Simulation summary

We ran r2SCAN on Ti3Mo5N8 (Pmm2) and found that its unit-cell parameter a is 2.863 Å, its b is 11.17 Å and its unit-cell edge length c is 4.944 Å.
When CuGaSe2 (I-42d) is measured, a = 5.618, c = 11.01 Å (chalcopyrite, 298 K). When chalcopyrite CuGaSe2 is calculated with PBE, the unit-cell parameter a is 5.682 Å and the unit-cell edge length c is 11.25 Å.
When Cd substituting for Ga in GaAlO3 (R3c) (1 in 8) is calculated with PBE, the unit-cell parameter a is 4.977 Å, the unit-cell edge length c is 13.41 Å, the avg. dopant–NN distance (6 neighbors) is 2.232 Å and the atomic volume change ΔΩ/Ω0 is 2.180 %.
We ran PBEsol on As_Se in trigonal ordered ZnS0.5Se0.5 (P3m1) (doped with 25% arsenic and biaxially strained by +3% in the (0001) plane) and found that its unit-cell parameter a is 3.997 Å, its unit-cell edge length c is 6.311 Å, its avg. dopant–NN distance (4 neighbors) is 2.423 Å and its atomic volume change ΔΩ/Ω0 is 0.727 %.